{"compound": "NiCp2 adsorbed on bare Mo(110)", "system": "coverage 0.89 per nm², intact", "method": "r2SCAN+rVV10", "remark": "partly dissociated, with a bond stretched by over 18%; at best metastable, as a reacted form is lower in r2SCAN+rVV10", "adsorbate net charge from Bader analysis [e]": -1.76, "adsorbate-induced work function change [eV]": -1.13, "modulus of the adsorbate's Hirshfeld-projected spin magnetic moment [Bohr magnetons]": 0.00}
{"compound": "TiN (100), bare", "system": "reaction [C5H7O2]* + TiCl4 → Cl* + [C5H7O2]TiCl3* at a full inhibitor layer of acetylacetone (enol) (bound by Hacac → C5H7O2* + ½ H2; 3.4 per nm²), less one molecule per cell,, 1.78 nm² cell", "method": "optB88-vdW//r2SCAN+rVV10", "remark": "not checked against measurements; from a constrained structure, not a true saddle; the adsorbed precursor is ionized, so this holds only at about one per cell", "transition-state energy relative to the adsorbed state [eV]": 0.26}
{"compound": "non-crystalline HfO2 with 6.7 surface OH groups per square nanometer", "system": "reaction O-H* + HfI4 → O-HfI3* + HI at a full inhibitor layer of trimethoxy(propyl)silane (bound by Si(nPr)(OMe)3 + H* → SiC5H13O2* + CH4O; 2.5 per nm²), 1.19 nm² cell", "method": "rev-vdW-DF2//r2SCAN+rVV10", "remark": "not checked against measurements; one patch of a glass that a learned potential made", "adsorbed-product state energy with respect to the isolated reactants [eV]": -0.49}
{"compound": "NaCl-type Al0.75Sc0.25N with Gd substituting 8.33% of the cations", "system": "stress-free, one quasi-random Al32Sc12Gd4N48 cell", "method": "DFT (PBEsol)", "remark": "the same calculation in r2SCAN+rVV10 missed its lab check", "energy relative to the wurtzite phase [meV per formula unit]": 136.2}
{"compound": "MoLu6Sb2", "space_group": "P-62m", "system": "r2SCAN structure", "method": "LAK + Boltzmann transport with a constant relaxation time", "remark": "the same calculation in r2SCAN missed its lab check on Hall coefficients for a constant mean free path; without dispersion, so weakly bound layers or chains may lie too far apart; a component's sign depends on the scattering that is assumed; so anisotropic that a polycrystal's value can lie far from the mean", "295 K ordinary Hall coeff. (low field, B along a, − for electrons, + for holes) [×10⁻¹⁰ m³/C]": -164, "low-field ordinary Hall coefficient RH at 295 K for B ∥ c [×10⁻¹⁰ m³/C]": -31.8, "direction-averaged initial slope dρ_H/dB of the ordinary Hall resistivity at 295 K (negative if electron-like) [×10⁻¹⁰ m³/C]": -120}
{"compound": "RhSi", "space_group": "Pnma", "system": "unsupported Ø 0.43 nm nanowire with [100] axial orientation, made, 6 atoms per repeat, as Rh3Si3, 300 K, current along the wire", "method": "DFT (r2SCAN)", "remark": "not checked against measurements; partly reconstructed from the ideal cut", "ballistic conductance at E − EF = -0.2 eV [G₀]": 0.974, "ballistic conductance at E − EF = -0.1 eV [G₀]": 0.996, "ballistic conductance at E − EF = +0.1 eV [G₀]": 1.00, "ballistic conductance at E − EF = +0.2 eV [G₀]": 0.986}
{"compound": "ZrO2:Al,F (antipolar Pbca, Al = 12.5% of cations, F = 6.25% of anions)", "system": "stress-free, one quasi-random Zr28Al4O60F4 cell", "method": "DFT (PBEsol)", "remark": "not checked against measurements; the polar phase is strongly distorted; a more distorted form of the stress-free polar phase is lower", "E − E_Pca2_1 [meV per formula unit]": 6.2}
{"compound": "amorphous-Al2O3/bixbyite-In2O3(001) stack", "system": "O atom (bonded to 3 Al at 1.84 to 2.14 Å and 1 In at 2.32 Å; 1.1 Å into the amorphous Al2O3 from the interface) in a stack", "method": "r2SCAN ΔSCF on HSE06 geometries", "remark": "atoms' shifts narrowly missed their lab check; one small model of the interface; includes this model's interface dipole", "core-level O 1s binding-energy shift (relative to the mean line inside the bixbyite In2O3) [eV]": 0.53}
{"compound": "amorphous ternary oxide containing indium and gallium in a mole ratio of 1 to 2", "system": "In atom (bonded to 5 O at 2.06 to 2.31 Å), defect-free, quenched sample 2", "method": "DFT (r2SCAN)", "remark": "such values missed their lab check, which had only other elements; a learned potential made the glass", "indium-115 quadrupolar coupling C_Q [MHz]": 309, "EFG asymmetry parameter η": 0.62}
{"compound": "non-crystalline InGaZnO4 with 6.9 surface OH groups per square nanometer", "system": "reaction O-H* + HfCl4 → O-HfCl3* + HCl, 1.16 nm² cell", "method": "r2SCAN+rVV10", "remark": "one patch of a glass that a learned potential made; the slab has a lower form", "length of the new Hf-O bond in the product [angstrom]": 1.86}
{"compound": "loss of one H atom from adsorbed CH3CHC(O)CHCHCHCH to the Ir(111) surface, leaving CH3CHC(O)CHCHCHC* and H*", "method": "r2SCAN+rVV10//rev-vdW-DF2", "remark": "the same calculation in rev-vdW-DF2 missed its lab check", "forward barrier Ea,fwd, referenced to the adsorbed reactant [eV]": 0.51}
{"compound": "initially bare GaN(10-10), after adsorbing 4.1 HF per nm²", "system": "0.99 nm² cell", "method": "r2SCAN+rVV10", "remark": "from a provisional projection", "⟨ICOHP⟩ of F–Ga bonds, added F bound to 1 Ga [eV]": -6.95, "avg. F-Ga bond order from ICOBI, added F on 1 Ga": 0.64}
{"compound": "gaseous InO(OH)", "system": "name: hydroxooxoindium", "method": "ωB97X-D3(BJ)", "minimum In–O distance between central atom and ligand [angstrom]": 1.821, "longest In(center)–O(ligand) distance [angstrom]": 1.936, "O–In–O angle [degrees]": 177}
{"compound": "gaseous Cu(NEtMe)", "system": "name: (ethylmethylamido)copper", "method": "binary-encounter-Bethe (BEB) theory on Hartree-Fock orbitals with an ωB97M-V threshold", "remark": "not checked against measurements; Hartree-Fock's electronic state may differ from DFT's", "peak total electron-impact ionisation cross-section [Å²]": 13.9, "position of the maximum in the electron ionisation cross-section [eV]": 85}
{"compound": "α-cristobalite SiO2(101) with 4.9 Si-H per nm²", "system": "recoil ejection of H from the surface, kick along the outward normal to the H atom, which has 1 H-Si bond to the surface and is outermost, 1.63 nm² cell at 0 K", "method": "PBEsol on r2SCAN geometries", "remark": "not checked against measurements", "rigid dissociation energy for loss of neutral H (no atoms relaxed) [eV]": 4.29}
{"compound": "tetragonal (P42/nmc) ZrO2 with Gd on 6.25% of the cation sites, Sc on 6.25% of the cation sites and compensating vacancies on 3.12% of the O sites", "system": "stress-free, one quasi-random Zr28Gd2Sc2O62 cell", "method": "hybrid DFT (HSE06)", "remark": "not checked against measurements; the tetragonal cell is distorted, and is tetragonal only on average; 4f levels left out", "computed band-gap energy (counting any defect levels) [eV]": 5.51}
{"compound": "Ge", "space_group": "Fd-3m", "system": "ordered Ti-for-Ge substitution (1 per 16 Ge sites), neutral Ge15Ti cell of symmetry F-43m, in tension along [111], other stresses relaxed", "method": "DFT (r2SCAN)", "strain perpendicular to both the pulling direction and [1-10] at 1% axial extension [%]": -0.2, "strain perpendicular to both the pulling direction and [1-10] at 2.5% axial extension [%]": -0.5, "strain perpendicular to both the pulling direction and [1-10] at 5% axial extension [%]": -1.0, "strain perpendicular to both the pulling direction and [1-10] at 7.5% axial extension [%]": -1.5, "strain perpendicular to both the pulling direction and [1-10] at 10% axial extension [%]": -1.8, "strain perpendicular to both the pulling direction and [1-10] at 12.5% axial extension [%]": -2.2}
{"compound": "adsorbed WOCl4 on an unsupported MoS2 monolayer", "system": "coverage 0.72 per nm², intact", "method": "RPBE-D3//r2SCAN+rVV10", "remark": "not checked against measurements", "E_slab+ads − E_slab − E_ads,free [eV]": -0.63}
{"compound": "Mo2N", "space_group": "I41/amd", "system": "solute Au atoms, rich limits set by the pure elements or spontaneous vacancies, ignoring other compounds", "method": "DFT (r2SCAN)", "remark": "this method missed its lab check; the host's order may not be its lowest; the perfect host can distort, which makes this less sure; may not be converged with the cell's size; this route is in doubt", "equilibrium Ea for Mo-vacancy-assisted diffusion from the ground-state site, Mo-rich [eV]": 2.50, "Q (V_Mo mechanism, equilibrium, N-rich, from the most stable site) [eV]": 2.48}
{"compound": "C", "space_group": "Fd-3m", "system": "Sn on C's site, in its lowest form at each charge", "method": "DD-r2SCAN", "elastic dipole P at charge 0, with Pij = P δij (positive for expansion of the host) [eV]": 49.1}
{"compound": "gaseous Mo(iPrCp)H⁺", "system": "quartet, cation of: hydrido(isopropylcyclopentadienyl)molybdenum", "method": "ωB97X-D3(BJ)", "remark": "a ground state's spin is unsure", "net Hirshfeld charge on the Mo atom [e]": 0.69, "Hirshfeld charge on the isopropylcyclopentadienyl ligand [e]": 0.46, "Hirshfeld partial charge on the terminal hydrogen bound to the central molybdenum [e]": -0.15, "Hirshfeld ρs(Mo)": 2.68, "Hirshfeld spin population on the isopropylcyclopentadienyl ligand": 0.27, "Hirshfeld spin population of the monatomic H ligand on the central Mo": 0.04}
{"compound": "isolated neutral Se–Pd atom pair", "system": "lowest electronic state found, head-on collision, by centre-of-mass energy", "method": "scalar-relativistic r2SCAN", "remark": "not checked against measurements", "closest-approach distance at 1 eV [angstrom]": 1.749, "closest-approach distance at 3 eV [angstrom]": 1.682, "closest-approach distance at 10 eV [angstrom]": 1.541, "closest-approach distance at 30 eV [angstrom]": 1.352, "closest-approach distance at 100 eV [angstrom]": 1.113, "closest-approach distance at 300 eV [angstrom]": 0.888}
{"compound": "zinc-blende Si0.5Ge0.5", "system": "S_Si defect, an ordered alloy, charge 0, atom: Si with 4 Ge at 2.39 to 2.41 Å, 3.9 Å from the defect", "method": "r2SCAN ΔSCF", "remark": "such values missed their lab check; one k-point can split like atoms by about 0.3 eV; the frozen core may make Si's shifts 10 to 20% too large", "ΔEB(Si 2p) relative to the perfect crystal [eV]": 0.09, "Si 2p BE shift due to initial-state effects, relative to the perfect lattice [eV]": 0.10, "final-state contribution to the Si 2p core-level shift relative to the perfect crystal [eV]": -0.01}
{"compound": "amorphous ternary oxide containing indium and zinc in a mole ratio of 1 to 3", "system": "O atom (bonded to 4 Zn at 1.90 to 2.06 Å), defect-free, quenched sample 3", "method": "LAK on r2SCAN geometries", "remark": "such values missed their lab check; a learned potential made the glass", "¹⁷O C_Q [MHz]": -2.44}
{"compound": "CuZr2Ge4", "space_group": "Cmcm", "system": "r2SCAN structure, axes c < a < b", "method": "r2SCAN + Boltzmann transport with a constant mean free path", "remark": "this method missed its lab check; so anisotropic that a polycrystal's value can lie far from the mean", "295 K ordinary Hall coeff. (low field, B along a, − for electrons, + for holes) [×10⁻¹⁰ m³/C]": 12.1, "ordinary Hall coefficient for B ∥ b and ωcτ ≪ 1 at 295 K (RH < 0 for electrons) [×10⁻¹⁰ m³/C]": 2.66, "low-field ordinary Hall coefficient RH at 295 K for B ∥ c [×10⁻¹⁰ m³/C]": 12.6, "direction-averaged initial slope dρ_H/dB of the ordinary Hall resistivity at 295 K (negative if electron-like) [×10⁻¹⁰ m³/C]": 9.11}
{"compound": "the gas-phase reaction InH2(NEt2) → InH2(NHEt) + C2H4", "method": "PBE0-D3(BJ)", "remark": "not checked against measurements", "single-step barrier height in enthalpy at 298 K [kJ mol⁻¹]": 259.6, "ΔS^‡ for one step at 298 K, 1 bar [J/(mol K)]": 3}
{"compound": "perovskite-phase BaTiO3 with Hf occupying 7 of the Ti sites in 8 formula units", "system": "one quasi-random cell, stress-free, space group P4/m, pseudocubic axes a ≤ b ≤ c", "method": "DFT (PBEsol)", "remark": "the same calculation in r2SCAN+rVV10 missed its lab check; its symmetry isn't settled", "soft phonon frequency for polarization along a [cm-1]": 45, "frequency of the soft mode polarized along b [cm-1]": 45, "frequency of the soft mode polarized along c [cm-1]": 45, "fractional soft-mode contribution to ε_ion along a": 0.86, "fraction of the b-axis ionic permittivity due to the soft mode": 0.86, "soft-mode fraction of the ionic dielectric tensor component ε_ion,cc": 0.86}
{"compound": "Al2O3/cation-terminated In0.5Ga0.5As(001)", "system": "Ga atom (bonded to 3 As at 2.38 to 2.45 Å; 3.1 Å from the defect's centre; 3.1 Å into the In0.5Ga0.5As from the interface) at an As vacancy (charge +1; 4.8 Å into the In0.5Ga0.5As from the interface) in a stack", "method": "HSE06 ΔSCF", "remark": "atoms' shifts narrowly missed their lab check; one small model of the interface; the alloy is an ordered stand-in", "Ga 2p binding energy shift with respect to the same atom without the defect [eV]": 0.73}
{"compound": "oxygen atom at a regular site near the amorphous SiO2/amorphous InGaZnO4 interface", "system": "4.2 Å into the amorphous InGaZnO4 from interface 1, total charge +1, reaction: O-H → H on another O, sought towards the channel's middle", "method": "DFT (r2SCAN)", "remark": "one path at one site in one model; the reactants have a lower arrangement; not checked against measurements", "barrier for the forward reaction [eV]": 0.31, "energy of reaction (final minus initial state) [eV]": 0.00}
{"compound": "adsorbate-free β-Si3N4(0001)", "system": "C atom (in C2H5S; bonded to 3 H and C) of reacted EtSH (split into C2H5S (on N and Si) and H (on Si)), coverage 0.67 per nm²", "method": "r2SCAN ΔSCF on r2SCAN+rVV10 geometries", "remark": "not checked against measurements; the surface is metastable, as it has a lower form; other products may be lower", "C 1s XPS chemical shift from C bound to 3 H and one C in gas-phase CH3CH2SH [eV]": -0.13, "initial-state part of the C 1s shift (relative to C bonded to 3 H and C in gaseous EtSH) [eV]": 1.16, "final-state (screening) part of the C 1s shift (relative to C bonded to 3 H and C in gaseous EtSH) [eV]": -1.29}
{"compound": "4H-SiC", "space_group": "P63mc", "system": "F on C's site, 4H polytype, hexagonal (h) C site, charge +1, F relaxed off the site, no free-carrier scattering, 1e20 defects/cm³", "method": "PBEsol (partly with r2SCAN force constants) + T-matrix and Boltzmann transport", "remark": "the same calculation in r2SCAN missed its lab check on dopants that give free carriers; the defect's scattering is probably a little low; from a small supercell, whose images affect the defect strongly; rough, as an atom is too loosely held to be harmonic", "mean phonon scattering rate at 2 THz due solely to defect-induced IFC changes [ns⁻¹]": 2.4, "mean phonon scattering rate at 3 THz due solely to defect-induced IFC changes [ns⁻¹]": 26, "mean phonon scattering rate at 4 THz due solely to defect-induced IFC changes [ns⁻¹]": 330, "mean phonon scattering rate at 6 THz due solely to defect-induced IFC changes [ns⁻¹]": 160, "mean phonon scattering rate at 8 THz due solely to defect-induced IFC changes [ns⁻¹]": 98, "mean phonon scattering rate at 12 THz due solely to defect-induced IFC changes [ns⁻¹]": 99}
{"compound": "the gas-phase reaction HfCpCl3 + Si(OH)(NH2)3 → Hf(OSi(NH2)3)CpCl2 + HCl", "system": "second reactant: a molecular model of a silanol on nitride; surface modeled: silicon nitride", "method": "r2SCAN-D4//ωB97X-D3(BJ)", "remark": "not checked against measurements; the saddle lies below the separated products; another of the model's groups binds in the highest saddle, which may lie too low", "enthalpy of the singlet transition state relative to the separated reactants at 298 K [kJ mol⁻¹]": -34.8}